We ran LAK on platinum digermanide in Pnnm, no. 58 (DFT-r2SCAN optimised structure, c0 < a0 < b0) and found that its ballistic-limit conductance per cross-sectional area, current crossing the (001) plane is 0.403 ×10¹⁵ S/m², its ballistic-limit conductance per cross-sectional area, current crossing the (100) plane is 0.349 ×10¹⁵ S/m², its ballistic-limit conductance per cross-sectional area, current crossing the (010) plane is 0.480 ×10¹⁵ S/m², its ballistic-limit conductance per cross-sectional area, current crossing the (110) plane is 0.438 ×10¹⁵ S/m², its ballistic-limit conductance per cross-sectional area, current crossing the (101) plane is 0.395 ×10¹⁵ S/m² and its ballistic-limit conductance per cross-sectional area, current crossing the (011) plane is 0.420 ×10¹⁵ S/m².
We ran r²SCAN + spin-orbit coupling on Ba3Hg10In in Immm, no. 71 (r2SCAN-optimized geometry with lattice parameters a < b < c) and found that its ballistic-limit conductance per cross-sectional area, current crossing the (001) plane is 0.220 ×10¹⁵ S/m², its ballistic-limit conductance per cross-sectional area, current crossing the (100) plane is 0.258 ×10¹⁵ S/m², its ballistic-limit conductance per cross-sectional area, current crossing the (010) plane is 0.170 ×10¹⁵ S/m², its ballistic-limit conductance per cross-sectional area, current crossing the (110) plane is 0.245 ×10¹⁵ S/m², its ballistic-limit conductance per cross-sectional area, current crossing the (101) plane is 0.258 ×10¹⁵ S/m² and its ballistic-limit conductance per cross-sectional area, current crossing the (011) plane is 0.191 ×10¹⁵ S/m².
We ran LAK on TiNi2Cu in Pmmn, no. 59 (a < b setting) (remark: not checked against measurements) and found that its ballistic-limit conductance per cross-sectional area, current crossing the (111) plane is 0.625 ×10¹⁵ S/m² and its ballistic conductance per area, mean over all planes is 0.631 ×10¹⁵ S/m².
We ran r²SCAN + spin-orbit coupling on L21 Ni2ZnGe (remark: not checked against measurements) and found that its ballistic-limit conductance per cross-sectional area, current crossing the (001) plane is 1.05 ×10¹⁵ S/m², its ballistic-limit conductance per cross-sectional area, current crossing the (110) plane is 1.04 ×10¹⁵ S/m², its ballistic-limit conductance per cross-sectional area, current crossing the (111) plane is 1.05 ×10¹⁵ S/m² and its ballistic conductance per area, mean over all planes is 1.04 ×10¹⁵ S/m².
We ran PBEsol on LiAg2Ge in Fm-3m (r2SCAN structure) and found that its ballistic-limit conductance per cross-sectional area, current crossing the (001) plane is 0.622 ×10¹⁵ S/m², its ballistic-limit conductance per cross-sectional area, current crossing the (110) plane is 0.621 ×10¹⁵ S/m² and its ballistic-limit conductance per cross-sectional area, current crossing the (111) plane is 0.626 ×10¹⁵ S/m².
When CsCl-type ScPt (after r2SCAN structural relaxation) is calculated with r²SCAN (remark: the lattice has imaginary phonons at 295 K in one or more functionals), the ballistic-limit conductance per cross-sectional area, current crossing the (001) plane is 0.861 ×10¹⁵ S/m², the ballistic-limit conductance per cross-sectional area, current crossing the (110) plane is 1.01 ×10¹⁵ S/m² and the ballistic-limit conductance per cross-sectional area, current crossing the (111) plane is 1.09 ×10¹⁵ S/m².
We ran r²SCAN on Ca5Pt3 in I4/mcm, no. 140 (after r2SCAN structural relaxation) and found that its ballistic-limit conductance per cross-sectional area, current crossing the (001) plane is 0.255 ×10¹⁵ S/m², its ballistic-limit conductance per cross-sectional area, current crossing the (100) plane is 0.203 ×10¹⁵ S/m², its ballistic-limit conductance per cross-sectional area, current crossing the (110) plane is 0.203 ×10¹⁵ S/m², its ballistic-limit conductance per cross-sectional area, current crossing the (101) plane is 0.241 ×10¹⁵ S/m² and its ballistic-limit conductance per cross-sectional area, current crossing the (111) plane is 0.231 ×10¹⁵ S/m².
When Ti3O in P-31c (r2SCAN structure) is calculated with HSE06, the ballistic-limit conductance per cross-sectional area, current crossing the (0001) plane is 0.203 ×10¹⁵ S/m², the ballistic-limit conductance per cross-sectional area, current crossing the (10-10) plane is 0.121 ×10¹⁵ S/m², the ballistic-limit conductance per cross-sectional area, current crossing the (11-20) plane is 0.123 ×10¹⁵ S/m² and the ballistic-limit conductance per cross-sectional area, current crossing the (10-11) plane is 0.148 ×10¹⁵ S/m².